Relaxed structures from a DFT study of the reaction O-H* + MoO2Cl2 → O-MoO2Cl* + HCl (first ligand exchange) on hydroxylated wurtzite ZnO(10-10), with 3.0 terminal OH, 3.0 bridging OH and 3.0 H2O per nm²

They can include metastable forms, forms that only their symmetry keeps from distorting, and reference structures, such as a clean host or a free molecule. Many lattices were held, and may come from another functional. Learned potentials proposed many of the starting structures, and made any amorphous part.

A slab (2 Cl, 32 H, 1 Mo, 82 O and 64 Zn atoms), relaxed in r2SCAN+rVV10 with the first 88 atoms held:
181
Lattice="12.9027 0 0 0 10.3924 0 0 0 30" pbc="T T F"
H 1.854 4.167 6.003
H 8.318 4.17 6.008
H 1.847 9.373 6
H 8.319 9.37 6.008
H 6.069 4.037 6.57
H 12.515 4.037 6.569
H 6.075 9.238 6.571
H 12.517 9.236 6.568
O 1.286 4.003 6.761
O 5.088 4.026 6.765
O 7.744 4.007 6.762
O 11.533 4.026 6.764
O 1.282 9.206 6.76
O 5.092 9.226 6.764
O 7.747 9.205 6.763
O 11.533 9.224 6.76
H 4.942 3.122 7.176
H 11.389 3.121 7.174
H 4.946 8.321 7.171
H 11.388 8.32 7.169
H 1.544 2.453 7.562
H 7.999 2.456 7.565
H 1.546 7.647 7.561
H 8.002 7.651 7.565
O 4.84 1.925 8.349
O 11.291 1.925 8.347
Zn 1.596 5.087 8.326
Zn 8.048 5.091 8.327
O 4.841 7.121 8.347
O 11.292 7.121 8.347
Zn 1.595 10.286 8.326
Zn 8.048 10.287 8.33
Zn 4.858 0.016 8.387
Zn 11.307 0.016 8.384
O 1.598 1.899 8.387
O 8.049 1.902 8.389
Zn 4.857 5.212 8.388
Zn 11.308 5.212 8.388
O 1.599 7.095 8.386
O 8.051 7.097 8.39
Zn 3.285 2.573 9.286
Zn 6.37 2.577 9.334
Zn 9.738 2.574 9.289
Zn 12.822 2.575 9.333
O 3.223 4.545 9.29
O 9.675 4.546 9.292
Zn 3.287 7.769 9.285
Zn 6.372 7.772 9.333
Zn 9.739 7.77 9.288
Zn 12.823 7.772 9.332
O 3.223 9.742 9.289
O 9.676 9.742 9.292
O 0.008 4.541 9.365
O 6.46 4.542 9.366
O 0.007 9.737 9.365
O 6.46 9.737 9.367
O 3.217 1.942 11.145
O 9.669 1.943 11.146
O 3.217 7.139 11.144
O 9.669 7.139 11.147
O 0 1.941 11.18
O 6.451 1.942 11.181
Zn 0.002 5.164 11.217
Zn 3.221 5.161 11.169
Zn 6.453 5.164 11.218
Zn 9.673 5.161 11.171
O 0 7.138 11.18
O 6.451 7.138 11.181
Zn 0.001 10.359 11.217
Zn 3.221 10.357 11.169
Zn 6.452 10.36 11.218
Zn 9.673 10.357 11.171
Zn 1.617 2.58 12.08
Zn 4.825 2.575 12.082
Zn 8.068 2.58 12.08
Zn 11.278 2.576 12.082
O 1.624 4.546 12.136
O 4.824 4.545 12.131
O 8.075 4.546 12.136
O 11.277 4.545 12.132
Zn 1.617 7.776 12.079
Zn 4.826 7.771 12.081
Zn 8.068 7.777 12.08
Zn 11.279 7.772 12.082
O 1.623 9.742 12.136
O 4.824 9.74 12.131
O 8.075 9.743 12.136
O 11.276 9.74 12.132
O 8.046 7.155 13.949
O 1.621 1.96 13.955
O 4.845 1.955 13.956
O 8.056 1.959 13.951
O 11.3 1.958 13.955
Zn 1.633 5.19 13.991
Zn 4.837 5.181 13.992
Zn 8.061 5.186 13.988
Zn 11.303 5.18 13.984
O 1.637 7.16 13.969
O 4.83 7.155 13.977
O 11.301 7.152 13.953
Zn 1.638 10.377 13.997
Zn 4.839 10.37 13.992
Zn 8.067 10.382 13.991
Zn 11.3 10.378 13.985
Zn 0.01 2.572 14.906
Zn 3.234 2.594 14.89
Zn 6.455 2.561 14.923
Zn 9.674 2.573 14.883
O 6.455 4.542 14.918
O 9.679 4.547 14.894
O 0.019 4.551 14.917
Zn 0.014 7.775 14.896
Zn 6.45 7.777 14.927
Zn 9.667 7.775 14.867
O 3.235 9.722 14.93
O 9.681 9.748 14.907
O 0.015 9.751 14.915
O 6.461 9.756 14.93
O 3.227 4.577 14.963
Zn 3.234 7.747 14.973
O 3.247 1.951 16.725
O 9.669 1.952 16.732
Zn 9.753 5.17 16.74
O 9.667 7.134 16.708
O 6.469 1.952 16.801
O 12.889 1.962 16.781
Zn 3.308 5.181 16.832
Zn 6.418 5.18 16.766
Zn 12.843 5.174 16.769
O 0.01 7.142 16.764
O 6.462 7.151 16.79
Zn 3.346 10.376 16.774
Zn 6.417 10.366 16.801
Zn 9.755 10.378 16.76
Zn 12.822 10.384 16.772
O 3.208 7.153 16.89
Zn 1.63 2.432 17.739
Zn 4.844 2.599 17.735
Zn 11.271 2.613 17.727
O 1.608 4.47 17.717
O 4.872 4.516 17.745
O 8.085 4.503 17.704
O 11.295 4.526 17.725
Zn 11.265 7.814 17.657
O 8.093 9.68 17.711
O 11.292 9.716 17.732
O 1.621 9.768 17.663
Zn 8.086 2.498 17.788
Zn 8.086 7.667 17.783
Zn 1.582 7.784 17.772
Zn 4.865 7.817 17.831
O 4.874 9.719 17.752
H 8.167 5.079 18.52
H 8.141 10.243 18.535
H 1.675 10.277 18.52
H 1.52 4.711 18.66
H 5.089 5.582 18.836
H 11.212 5.651 18.817
H 11.198 0.515 18.931
H 4.757 0.52 18.961
O 1.968 1.422 19.329
O 4.598 1.43 19.347
O 8.391 1.384 19.332
O 11.041 1.421 19.331
O 5.25 6.487 19.295
O 8.509 6.583 19.325
O 11.138 6.567 19.268
H 3.606 1.437 19.531
H 10.056 1.423 19.529
H 10.171 6.613 19.544
O 0.975 7.153 19.545
H 0.058 6.813 19.585
H 7.832 1.538 20.1
H 1.448 1.627 20.112
H 4.748 6.458 20.132
H 7.896 6.681 20.061
Cl 3.109 8.697 20.447
Cl 0.919 4.644 20.89
Mo 2.068 6.7 21.214
O 3.593 5.969 21.443
O 1.453 7.164 22.7

A slab (2 Cl, 32 H, 1 Mo, 82 O and 64 Zn atoms), relaxed in r2SCAN+rVV10 with the first 88 atoms held:
181
Lattice="12.9027 0 0 0 10.3924 0 0 0 30" pbc="T T F"
H 1.854 4.167 6.003
H 8.318 4.17 6.008
H 1.847 9.373 6
H 8.319 9.37 6.008
H 6.069 4.037 6.57
H 12.515 4.037 6.569
H 6.075 9.238 6.571
H 12.517 9.236 6.568
O 1.286 4.003 6.761
O 5.088 4.026 6.765
O 7.744 4.007 6.762
O 11.533 4.026 6.764
O 1.282 9.206 6.76
O 5.092 9.226 6.764
O 7.747 9.205 6.763
O 11.533 9.224 6.76
H 4.942 3.122 7.176
H 11.389 3.121 7.174
H 4.946 8.321 7.171
H 11.388 8.32 7.169
H 1.544 2.453 7.562
H 7.999 2.456 7.565
H 1.546 7.647 7.561
H 8.002 7.651 7.565
O 4.84 1.925 8.349
O 11.291 1.925 8.347
Zn 1.596 5.087 8.326
Zn 8.048 5.091 8.327
O 4.841 7.121 8.347
O 11.292 7.121 8.347
Zn 1.595 10.286 8.326
Zn 8.048 10.287 8.33
Zn 4.858 0.016 8.387
Zn 11.307 0.016 8.384
O 1.598 1.899 8.387
O 8.049 1.902 8.389
Zn 4.857 5.212 8.388
Zn 11.308 5.212 8.388
O 1.599 7.095 8.386
O 8.051 7.097 8.39
Zn 3.285 2.573 9.286
Zn 6.37 2.577 9.334
Zn 9.738 2.574 9.289
Zn 12.822 2.575 9.333
O 3.223 4.545 9.29
O 9.675 4.546 9.292
Zn 3.287 7.769 9.285
Zn 6.372 7.772 9.333
Zn 9.739 7.77 9.288
Zn 12.823 7.772 9.332
O 3.223 9.742 9.289
O 9.676 9.742 9.292
O 0.008 4.541 9.365
O 6.46 4.542 9.366
O 0.007 9.737 9.365
O 6.46 9.737 9.367
O 3.217 1.942 11.145
O 9.669 1.943 11.146
O 3.217 7.139 11.144
O 9.669 7.139 11.147
O 0 1.941 11.18
O 6.451 1.942 11.181
Zn 0.002 5.164 11.217
Zn 3.221 5.161 11.169
Zn 6.453 5.164 11.218
Zn 9.673 5.161 11.171
O 0 7.138 11.18
O 6.451 7.138 11.181
Zn 0.001 10.359 11.217
Zn 3.221 10.357 11.169
Zn 6.452 10.36 11.218
Zn 9.673 10.357 11.171
Zn 1.617 2.58 12.08
Zn 4.825 2.575 12.082
Zn 8.068 2.58 12.08
Zn 11.278 2.576 12.082
O 1.624 4.546 12.136
O 4.824 4.545 12.131
O 8.075 4.546 12.136
O 11.277 4.545 12.132
Zn 1.617 7.776 12.079
Zn 4.826 7.771 12.081
Zn 8.068 7.777 12.08
Zn 11.279 7.772 12.082
O 1.623 9.742 12.136
O 4.824 9.74 12.131
O 8.075 9.743 12.136
O 11.276 9.74 12.132
O 1.601 1.958 13.953
O 4.841 1.959 13.96
O 8.058 1.967 13.955
O 11.298 1.96 13.959
Zn 1.609 5.188 13.987
Zn 4.845 5.189 13.981
Zn 8.068 5.194 13.984
Zn 11.292 5.184 13.986
O 1.623 7.157 13.965
O 4.84 7.159 13.971
O 8.049 7.162 13.958
O 11.299 7.157 13.961
Zn 1.618 10.378 13.995
Zn 4.836 10.374 13.989
Zn 8.08 10.388 13.987
Zn 11.305 10.378 13.988
Zn 0.003 2.57 14.934
Zn 3.212 2.57 14.89
Zn 6.452 2.568 14.914
Zn 9.677 2.583 14.887
O 3.232 4.55 14.909
O 0.003 4.551 14.918
O 6.457 4.552 14.927
O 9.67 4.559 14.917
Zn 0.013 7.773 14.924
Zn 3.227 7.763 14.941
Zn 6.448 7.791 14.929
Zn 9.672 7.776 14.889
O 3.225 9.735 14.916
O 0.009 9.752 14.932
O 6.467 9.766 14.913
O 9.683 9.751 14.913
O 3.208 1.937 16.732
O 9.665 1.963 16.736
Zn 3.203 5.19 16.737
Zn 6.472 5.243 16.739
O 9.659 7.15 16.74
O 12.901 1.948 16.806
O 6.462 1.97 16.799
Zn 9.761 5.188 16.766
Zn 12.827 5.185 16.778
O 3.226 7.136 16.816
O 0.016 7.155 16.793
O 6.46 7.183 16.809
Zn 3.299 10.352 16.774
Zn 6.418 10.373 16.777
Zn 9.769 10.387 16.761
Zn 12.838 10.369 16.803
O 4.856 4.454 17.638
Zn 4.812 2.474 17.731
Zn 11.278 2.615 17.729
O 1.6 4.45 17.654
O 8.064 4.522 17.738
O 11.287 4.527 17.744
Zn 11.286 7.814 17.705
O 1.613 9.696 17.7
O 4.869 9.735 17.702
O 8.09 9.726 17.713
Zn 1.62 2.468 17.818
Zn 8.085 2.502 17.784
Zn 8.088 7.729 17.793
Zn 4.812 7.836 17.83
O 11.287 9.722 17.752
Zn 1.628 7.713 17.853
H 1.584 5.002 18.497
H 4.841 4.976 18.486
H 1.684 10.224 18.546
H 8.133 10.301 18.533
H 8.112 5.058 18.572
H 11.189 0.521 18.939
H 11.205 5.698 18.896
H 4.738 0.474 19.002
O 1.962 1.365 19.341
O 8.371 1.404 19.339
O 11.036 1.43 19.339
O 1.565 6.423 19.303
O 4.891 6.479 19.271
O 11.069 6.607 19.314
O 4.593 1.391 19.377
O 8.366 6.647 19.371
H 10.056 1.437 19.542
H 10.089 6.627 19.51
H 3.601 1.408 19.572
H 5.718 6.563 19.764
H 0.793 6.552 19.872
H 1.473 1.549 20.148
H 7.799 1.552 20.099
O 3.327 4.594 20.188
H 8.053 6.952 20.229
Cl 3.247 8.591 20.394
Mo 3.352 6.17 20.844
O 4.618 6.168 21.954
Cl 1.577 6.199 22.31

A slab (2 Cl, 32 H, 1 Mo, 82 O and 64 Zn atoms), relaxed in r2SCAN+rVV10 with the first 88 atoms held:
181
Lattice="12.9027 0 0 0 10.3924 0 0 0 30" pbc="T T F"
H 1.854 4.167 6.003
H 8.318 4.17 6.008
H 1.847 9.373 6
H 8.319 9.37 6.008
H 6.069 4.037 6.57
H 12.515 4.037 6.569
H 6.075 9.238 6.571
H 12.517 9.236 6.568
O 1.286 4.003 6.761
O 5.088 4.026 6.765
O 7.744 4.007 6.762
O 11.533 4.026 6.764
O 1.282 9.206 6.76
O 5.092 9.226 6.764
O 7.747 9.205 6.763
O 11.533 9.224 6.76
H 4.942 3.122 7.176
H 11.389 3.121 7.174
H 4.946 8.321 7.171
H 11.388 8.32 7.169
H 1.544 2.453 7.562
H 7.999 2.456 7.565
H 1.546 7.647 7.561
H 8.002 7.651 7.565
O 4.84 1.925 8.349
O 11.291 1.925 8.347
Zn 1.596 5.087 8.326
Zn 8.048 5.091 8.327
O 4.841 7.121 8.347
O 11.292 7.121 8.347
Zn 1.595 10.286 8.326
Zn 8.048 10.287 8.33
Zn 4.858 0.016 8.387
Zn 11.307 0.016 8.384
O 1.598 1.899 8.387
O 8.049 1.902 8.389
Zn 4.857 5.212 8.388
Zn 11.308 5.212 8.388
O 1.599 7.095 8.386
O 8.051 7.097 8.39
Zn 3.285 2.573 9.286
Zn 6.37 2.577 9.334
Zn 9.738 2.574 9.289
Zn 12.822 2.575 9.333
O 3.223 4.545 9.29
O 9.675 4.546 9.292
Zn 3.287 7.769 9.285
Zn 6.372 7.772 9.333
Zn 9.739 7.77 9.288
Zn 12.823 7.772 9.332
O 3.223 9.742 9.289
O 9.676 9.742 9.292
O 0.008 4.541 9.365
O 6.46 4.542 9.366
O 0.007 9.737 9.365
O 6.46 9.737 9.367
O 3.217 1.942 11.145
O 9.669 1.943 11.146
O 3.217 7.139 11.144
O 9.669 7.139 11.147
O 0 1.941 11.18
O 6.451 1.942 11.181
Zn 0.002 5.164 11.217
Zn 3.221 5.161 11.169
Zn 6.453 5.164 11.218
Zn 9.673 5.161 11.171
O 0 7.138 11.18
O 6.451 7.138 11.181
Zn 0.001 10.359 11.217
Zn 3.221 10.357 11.169
Zn 6.452 10.36 11.218
Zn 9.673 10.357 11.171
Zn 1.617 2.58 12.08
Zn 4.825 2.575 12.082
Zn 8.068 2.58 12.08
Zn 11.278 2.576 12.082
O 1.624 4.546 12.136
O 4.824 4.545 12.131
O 8.075 4.546 12.136
O 11.277 4.545 12.132
Zn 1.617 7.776 12.079
Zn 4.826 7.771 12.081
Zn 8.068 7.777 12.08
Zn 11.279 7.772 12.082
O 1.623 9.742 12.136
O 4.824 9.74 12.131
O 8.075 9.743 12.136
O 11.276 9.74 12.132
O 1.587 1.959 13.95
O 4.846 1.96 13.961
O 8.064 1.965 13.952
O 11.299 1.958 13.96
Zn 1.594 5.187 13.987
Zn 4.844 5.19 13.982
Zn 8.069 5.189 13.989
Zn 11.294 5.181 13.99
O 1.599 7.156 13.958
O 4.839 7.161 13.969
O 8.048 7.157 13.959
O 11.294 7.155 13.961
Zn 1.597 10.381 13.991
Zn 4.84 10.373 13.99
Zn 8.082 10.386 13.988
Zn 11.305 10.376 13.991
Zn 3.206 2.574 14.866
Zn 6.464 2.58 14.904
Zn 9.681 2.578 14.896
Zn 12.898 2.57 14.946
O 0.001 4.551 14.938
O 3.225 4.552 14.896
O 6.451 4.563 14.943
O 9.672 4.554 14.916
Zn 3.209 7.773 14.903
Zn 6.451 7.777 14.928
Zn 9.67 7.775 14.896
Zn 12.9 7.77 14.938
O 0.006 9.75 14.947
O 3.215 9.744 14.901
O 9.683 9.749 14.913
O 6.468 9.752 14.912
O 3.179 1.964 16.717
O 9.664 1.953 16.74
Zn 3.202 5.187 16.724
O 9.652 7.146 16.743
Zn 3.267 10.384 16.749
O 12.9 1.946 16.818
O 6.479 1.978 16.783
Zn 6.466 5.213 16.78
Zn 9.761 5.182 16.768
Zn 12.831 5.179 16.805
O 3.218 7.134 16.766
O 0.011 7.151 16.807
O 6.44 7.164 16.824
Zn 6.424 10.384 16.768
Zn 9.765 10.378 16.767
Zn 12.847 10.364 16.821
Zn 4.814 2.476 17.67
Zn 11.27 2.608 17.742
O 1.615 4.477 17.7
O 4.836 4.466 17.655
O 8.072 4.512 17.734
O 11.285 4.519 17.748
Zn 11.274 7.807 17.724
Zn 4.813 7.852 17.703
O 1.63 9.688 17.727
O 8.079 9.705 17.711
O 11.288 9.714 17.749
O 4.846 9.79 17.674
Zn 1.604 2.487 17.83
Zn 8.091 2.506 17.8
Zn 1.635 7.704 17.836
Zn 8.082 7.712 17.817
H 1.624 5.058 18.529
H 8.123 10.28 18.532
H 4.638 4.754 18.609
H 8.139 5.096 18.552
H 1.701 10.226 18.568
H 4.748 0.516 18.925
H 11.186 0.511 18.949
H 11.201 5.698 18.924
O 1.987 1.375 19.338
O 4.606 1.42 19.341
O 8.366 1.378 19.333
O 11.028 1.419 19.344
O 1.662 6.482 19.328
O 8.385 6.568 19.335
O 11.066 6.608 19.331
H 3.613 1.427 19.54
H 10.048 1.421 19.546
H 10.092 6.618 19.555
O 4.467 7.617 19.614
O 4.008 5.121 19.944
H 0.885 6.596 19.893
H 4.301 8.518 19.933
H 7.81 1.532 20.104
H 7.837 6.714 20.113
H 1.497 1.509 20.156
Mo 3.409 6.409 20.942
Cl 2.425 8.645 21.292
Cl 1.66 5.392 22.075
O 4.492 6.486 22.217

A slab (2 Cl, 32 H, 1 Mo, 82 O and 64 Zn atoms), relaxed in r2SCAN+rVV10 with the first 88 atoms held:
181
Lattice="12.9027 0 0 0 10.3924 0 0 0 30" pbc="T T F"
H 1.854 4.167 6.003
H 8.318 4.17 6.008
H 1.847 9.373 6
H 8.319 9.37 6.008
H 6.069 4.037 6.57
H 12.515 4.037 6.569
H 6.075 9.238 6.571
H 12.517 9.236 6.568
O 1.286 4.003 6.761
O 5.088 4.026 6.765
O 7.744 4.007 6.762
O 11.533 4.026 6.764
O 1.282 9.206 6.76
O 5.092 9.226 6.764
O 7.747 9.205 6.763
O 11.533 9.224 6.76
H 4.942 3.122 7.176
H 11.389 3.121 7.174
H 4.946 8.321 7.171
H 11.388 8.32 7.169
H 1.544 2.453 7.562
H 7.999 2.456 7.565
H 1.546 7.647 7.561
H 8.002 7.651 7.565
O 4.84 1.925 8.349
O 11.291 1.925 8.347
Zn 1.596 5.087 8.326
Zn 8.048 5.091 8.327
O 4.841 7.121 8.347
O 11.292 7.121 8.347
Zn 1.595 10.286 8.326
Zn 8.048 10.287 8.33
Zn 4.858 0.016 8.387
Zn 11.307 0.016 8.384
O 1.598 1.899 8.387
O 8.049 1.902 8.389
Zn 4.857 5.212 8.388
Zn 11.308 5.212 8.388
O 1.599 7.095 8.386
O 8.051 7.097 8.39
Zn 3.285 2.573 9.286
Zn 6.37 2.577 9.334
Zn 9.738 2.574 9.289
Zn 12.822 2.575 9.333
O 3.223 4.545 9.29
O 9.675 4.546 9.292
Zn 3.287 7.769 9.285
Zn 6.372 7.772 9.333
Zn 9.739 7.77 9.288
Zn 12.823 7.772 9.332
O 3.223 9.742 9.289
O 9.676 9.742 9.292
O 0.008 4.541 9.365
O 6.46 4.542 9.366
O 0.007 9.737 9.365
O 6.46 9.737 9.367
O 3.217 1.942 11.145
O 9.669 1.943 11.146
O 3.217 7.139 11.144
O 9.669 7.139 11.147
O 0 1.941 11.18
O 6.451 1.942 11.181
Zn 0.002 5.164 11.217
Zn 3.221 5.161 11.169
Zn 6.453 5.164 11.218
Zn 9.673 5.161 11.171
O 0 7.138 11.18
O 6.451 7.138 11.181
Zn 0.001 10.359 11.217
Zn 3.221 10.357 11.169
Zn 6.452 10.36 11.218
Zn 9.673 10.357 11.171
Zn 1.617 2.58 12.08
Zn 4.825 2.575 12.082
Zn 8.068 2.58 12.08
Zn 11.278 2.576 12.082
O 1.624 4.546 12.136
O 4.824 4.545 12.131
O 8.075 4.546 12.136
O 11.277 4.545 12.132
Zn 1.617 7.776 12.079
Zn 4.826 7.771 12.081
Zn 8.068 7.777 12.08
Zn 11.279 7.772 12.082
O 1.623 9.742 12.136
O 4.824 9.74 12.131
O 8.075 9.743 12.136
O 11.276 9.74 12.132
O 1.583 1.958 13.947
O 8.07 1.963 13.949
O 4.849 1.96 13.959
O 11.3 1.958 13.959
Zn 1.59 5.19 13.985
Zn 4.846 5.19 13.981
Zn 8.073 5.192 13.988
Zn 11.293 5.184 13.989
O 1.596 7.159 13.961
O 4.838 7.16 13.968
O 8.046 7.16 13.962
O 11.296 7.158 13.966
Zn 1.597 10.38 13.992
Zn 4.841 10.374 13.99
Zn 8.082 10.384 13.989
Zn 11.307 10.375 13.993
Zn 3.204 2.572 14.855
Zn 6.47 2.581 14.896
Zn 9.684 2.579 14.896
Zn 12.897 2.572 14.946
O 3.221 4.549 14.886
O -0.001 4.555 14.942
O 6.455 4.564 14.939
O 9.673 4.556 14.919
Zn 3.209 7.778 14.9
Zn 6.445 7.778 14.935
Zn 9.668 7.775 14.901
Zn 12.9 7.772 14.95
O 3.216 9.748 14.902
O 9.684 9.749 14.915
O 6.468 9.751 14.911
O 0.007 9.751 14.954
O 3.172 1.949 16.699
O 9.669 1.953 16.739
Zn 3.202 5.206 16.704
O 9.65 7.147 16.749
O 0 1.952 16.817
O 6.496 1.96 16.765
Zn 6.479 5.231 16.77
Zn 9.76 5.183 16.772
Zn 12.82 5.185 16.807
O 3.212 7.145 16.76
O 0.013 7.155 16.826
O 6.432 7.175 16.835
Zn 3.27 10.366 16.76
Zn 6.424 10.366 16.773
Zn 9.768 10.379 16.767
Zn 12.856 10.368 16.829
Zn 4.819 2.452 17.617
O 4.842 4.451 17.594
Zn 11.273 2.609 17.742
O 1.613 4.496 17.69
O 8.071 4.51 17.734
Zn 11.268 7.811 17.735
O 1.63 9.687 17.748
O 8.086 9.705 17.715
O 4.849 9.776 17.689
Zn 1.617 2.5 17.818
Zn 8.091 2.503 17.796
O 11.282 4.521 17.757
Zn 1.64 7.693 17.848
Zn 8.078 7.712 17.825
Zn 4.801 7.854 17.752
O 11.292 9.719 17.753
H 1.656 5.034 18.532
H 8.127 10.284 18.534
H 4.625 4.611 18.558
H 8.133 5.09 18.555
H 1.707 10.261 18.57
H 11.184 0.514 18.949
H 11.185 5.705 18.936
H 4.777 0.535 18.974
O 1.98 1.384 19.32
O 8.365 1.379 19.332
O 11.027 1.421 19.347
O 4.653 1.465 19.322
O 8.368 6.567 19.345
O 11.043 6.614 19.341
O 1.777 6.537 19.39
H 10.045 1.423 19.547
H 3.681 1.483 19.567
H 10.066 6.62 19.556
O 4.398 7.292 19.558
O 3.788 4.521 19.913
H 1.053 6.607 20.027
H 1.499 1.539 20.139
H 7.801 1.534 20.096
H 7.819 6.706 20.125
H 4.041 8.717 20.465
Mo 3.712 6.058 20.712
Cl 3.521 9.529 21.363
O 4.931 6 21.879
Cl 1.946 6.086 22.234

A slab (2 Cl, 32 H, 1 Mo, 82 O and 64 Zn atoms), relaxed in r2SCAN+rVV10 with the first 88 atoms held:
181
Lattice="12.9027 0 0 0 10.3924 0 0 0 30" pbc="T T F"
H 1.854 4.167 6.003
H 8.318 4.17 6.008
H 1.847 9.373 6
H 8.319 9.37 6.008
H 6.069 4.037 6.57
H 12.515 4.037 6.569
H 6.075 9.238 6.571
H 12.517 9.236 6.568
O 1.286 4.003 6.761
O 5.088 4.026 6.765
O 7.744 4.007 6.762
O 11.533 4.026 6.764
O 1.282 9.206 6.76
O 5.092 9.226 6.764
O 7.747 9.205 6.763
O 11.533 9.224 6.76
H 4.942 3.122 7.176
H 11.389 3.121 7.174
H 4.946 8.321 7.171
H 11.388 8.32 7.169
H 1.544 2.453 7.562
H 7.999 2.456 7.565
H 1.546 7.647 7.561
H 8.002 7.651 7.565
O 4.84 1.925 8.349
O 11.291 1.925 8.347
Zn 1.596 5.087 8.326
Zn 8.048 5.091 8.327
O 4.841 7.121 8.347
O 11.292 7.121 8.347
Zn 1.595 10.286 8.326
Zn 8.048 10.287 8.33
Zn 4.858 0.016 8.387
Zn 11.307 0.016 8.384
O 1.598 1.899 8.387
O 8.049 1.902 8.389
Zn 4.857 5.212 8.388
Zn 11.308 5.212 8.388
O 1.599 7.095 8.386
O 8.051 7.097 8.39
Zn 3.285 2.573 9.286
Zn 6.37 2.577 9.334
Zn 9.738 2.574 9.289
Zn 12.822 2.575 9.333
O 3.223 4.545 9.29
O 9.675 4.546 9.292
Zn 3.287 7.769 9.285
Zn 6.372 7.772 9.333
Zn 9.739 7.77 9.288
Zn 12.823 7.772 9.332
O 3.223 9.742 9.289
O 9.676 9.742 9.292
O 0.008 4.541 9.365
O 6.46 4.542 9.366
O 0.007 9.737 9.365
O 6.46 9.737 9.367
O 3.217 1.942 11.145
O 9.669 1.943 11.146
O 3.217 7.139 11.144
O 9.669 7.139 11.147
O 0 1.941 11.18
O 6.451 1.942 11.181
Zn 0.002 5.164 11.217
Zn 3.221 5.161 11.169
Zn 6.453 5.164 11.218
Zn 9.673 5.161 11.171
O 0 7.138 11.18
O 6.451 7.138 11.181
Zn 0.001 10.359 11.217
Zn 3.221 10.357 11.169
Zn 6.452 10.36 11.218
Zn 9.673 10.357 11.171
Zn 1.617 2.58 12.08
Zn 4.825 2.575 12.082
Zn 8.068 2.58 12.08
Zn 11.278 2.576 12.082
O 1.624 4.546 12.136
O 4.824 4.545 12.131
O 8.075 4.546 12.136
O 11.277 4.545 12.132
Zn 1.617 7.776 12.079
Zn 4.826 7.771 12.081
Zn 8.068 7.777 12.08
Zn 11.279 7.772 12.082
O 1.623 9.742 12.136
O 4.824 9.74 12.131
O 8.075 9.743 12.136
O 11.276 9.74 12.132
O 1.604 1.959 13.95
O 4.83 1.96 13.957
O 8.043 1.966 13.951
O 11.297 1.961 13.963
Zn 1.621 5.189 13.99
Zn 4.831 5.18 13.989
Zn 8.075 5.19 13.989
Zn 11.306 5.19 13.984
O 1.582 7.156 13.965
O 4.821 7.152 13.955
O 8.062 7.158 13.957
O 11.31 7.16 13.974
Zn 1.615 10.378 13.993
Zn 4.824 10.379 13.986
Zn 8.044 10.387 13.983
Zn 11.306 10.372 13.991
Zn 0.012 2.567 14.919
Zn 3.211 2.58 14.904
Zn 6.435 2.573 14.917
Zn 9.662 2.587 14.863
O 0.004 4.553 14.948
O 3.219 4.555 14.927
O 6.462 4.551 14.908
O 9.693 4.565 14.933
Zn 3.201 7.766 14.914
Zn 6.437 7.775 14.893
Zn 9.682 7.777 14.897
O 0.012 9.742 14.933
O 3.22 9.741 14.913
O 9.663 9.748 14.874
O 6.444 9.752 14.921
Zn 0.004 7.765 14.983
O 3.202 1.94 16.741
O 9.622 1.967 16.713
Zn 9.704 10.38 16.714
O 0.025 1.945 16.794
O 6.434 1.955 16.791
Zn 0.032 5.214 16.776
Zn 3.305 5.192 16.788
Zn 6.374 5.173 16.764
Zn 9.687 5.233 16.759
O 6.434 7.142 16.755
O 3.179 7.151 16.76
O 9.668 7.171 16.764
Zn 12.876 10.342 16.807
Zn 3.3 10.366 16.767
Zn 6.361 10.377 16.782
O 12.884 7.158 16.893
Zn 11.265 2.429 17.669
Zn 4.803 2.605 17.729
O 11.289 4.436 17.679
O 1.62 4.482 17.727
O 4.851 4.511 17.729
O 8.07 4.501 17.706
Zn 8.027 7.719 17.735
Zn 4.81 7.806 17.713
O 1.643 9.684 17.718
O 4.837 9.715 17.746
O 8.051 9.71 17.692
O 11.254 9.79 17.666
Zn 1.631 2.487 17.822
Zn 8.039 2.493 17.784
Zn 11.258 7.884 17.823
Zn 1.619 7.687 17.941
H 8.055 5.064 18.531
H 1.68 10.249 18.544
H 8.108 10.271 18.518
H 11.427 4.681 18.626
H 1.731 5.04 18.561
H 4.739 0.508 18.931
H 4.899 5.711 18.91
H 11.164 0.485 18.968
O 1.941 1.366 19.347
O 4.59 1.414 19.339
O 8.365 1.388 19.326
O 2.17 6.45 19.329
O 4.75 6.611 19.324
O 8.188 6.584 19.308
O 11.012 1.4 19.355
H 3.607 1.415 19.545
H 10.026 1.415 19.545
H 3.749 6.571 19.502
H 9.619 6.778 19.537
O 10.642 6.966 19.461
H 1.386 1.507 20.121
H 7.811 1.539 20.098
O 12.192 4.849 20.144
H 7.611 6.759 20.06
H 1.793 6.61 20.205
Cl 12.819 8.492 20.223
Mo 11.796 6.333 20.916
O 10.531 6.073 21.992
Cl 0.664 6.382 22.428
